First-principles data

Compound	Symmetry	System	Method	μ_p (full-matrix-element calculation) [cm2/V·s]
ordered Cd0.5Zn0.5Te	#122	carriers: holes	full matrix elements in PBEsol, on HSE06's bands	130
CdAlAsSe	R3m	carriers: holes	full matrix elements in PBEsol, on HSE06's bands	150